{"formula": "the gas-phase ion-pair formation e⁻ + Sn(nBu)Cl2 → SnCl2⁻ + nBu⁺ (rearranged) + e⁻", "xc": "CCSD(T)//ωB97X-D3(BJ)", "remark": "not checked against measurements", "thermochemical reaction threshold ΔE(0 K) [eV]": 6.45}
{"formula": "the gas-phase dissociative electron attachment e⁻ + Si(OMe)3(Me-amd) → Si(OMe)2(Me-amd)⁻ (rearranged) + OCH3", "case": "Me-amd: N,N'-dimethylacetamidinato", "xc": "PBE0-D3(BJ)//ωB97X-D3(BJ)", "remark": "not checked against measurements", "thermochemical reaction threshold ΔE(0 K) [eV]": 3.72}
{"formula": "gas-phase dissociative electron attachment e⁻ + SbMe2(tBu) → SbMe(tBu)⁻ + CH3", "xc": "r2SCAN-D4//ωB97X-D3(BJ)", "remark": "not checked against measurements", "thermochemical reaction threshold ΔE(0 K) [eV]": 1.36}
{"formula": "Cl⁻ production by DEA to gas-phase TiCl3(NSi2H6) with TiCl2(NSi2H6) as the neutral fragment", "xc": "CCSD(T)//ωB97X-D3(BJ)", "remark": "not checked against measurements; some of this molecule's thresholds have a large triples correction", "thermochemical reaction threshold ΔE(0 K) [eV]": 0.68}
{"formula": "the gas-phase ion-pair formation e⁻ + MgPhCl → MgPh⁺ + Cl⁻ + e⁻", "xc": "CCSD(T)//ωB97X-D3(BJ)", "remark": "not checked against measurements", "thermochemical reaction threshold ΔE(0 K) [eV]": 7.93}
{"formula": "free-electron attachment to vapor-phase CuCl(NH3) releasing one chlorine atom and leaving Cu(NH3)⁻ as a loosely bound adduct of its fragments", "xc": "B2GP-PLYP-D3(BJ)//ωB97X-D3(BJ)", "remark": "not checked against measurements", "thermochemical reaction threshold ΔE(0 K) [eV]": 4.22}
{"formula": "the gas-phase dissociative electron attachment e⁻ + La(NCO)3 → La(NCO)2 + NCO⁻", "xc": "CCSD(T)//ωB97X-D3(BJ)", "remark": "not checked against measurements", "thermochemical reaction threshold ΔE(0 K) [eV]": 1.67}
{"formula": "the gas-phase ion-pair formation e⁻ + ZrF4(AsH3) → ZrF3(AsH3)⁺ + F⁻ + e⁻", "xc": "CCSD(T)//ωB97X-D3(BJ)", "remark": "not checked against measurements", "thermochemical reaction threshold ΔE(0 K) [eV]": 9.66}
{"formula": "gas-phase dissociative ionization e⁻ + NbCl4(OiPr) → NbCl4 + OiPr⁺ (rearranged) + 2 e⁻", "xc": "r2SCAN-D4//ωB97X-D3(BJ)", "remark": "not checked against measurements", "thermochemical reaction threshold ΔE(0 K) [eV]": 9.12}
{"formula": "gas-phase dissociative electron attachment e⁻ + Hf(NMe2)(OH)3 → Hf(OH)3⁻ + NMe2", "xc": "CCSD(T)//ωB97X-D3(BJ)", "remark": "not checked against measurements", "thermochemical reaction threshold ΔE(0 K) [eV]": 3.45}
{"formula": "gas-phase dissociative electron attachment e⁻ + CoCp(SMe2) → Co(SMe2) + Cp⁻", "xc": "r2SCAN-D4//ωB97X-D3(BJ)", "remark": "not checked against measurements; a ground state's spin is unsure", "thermochemical reaction threshold ΔE(0 K) [eV]": 2.18}
{"formula": "gas-phase ion-pair formation e⁻ + Ni(CO)(PH3) → Ni(PH3)⁻ (as loosely held pieces) + CO⁺ + e⁻", "xc": "ωB97M-V//ωB97X-D3(BJ)", "remark": "not checked against measurements; unsure, as CCSD(T) disagrees; the double hybrid and the other functionals disagree", "thermochemical reaction threshold ΔE(0 K) [eV]": 15.70}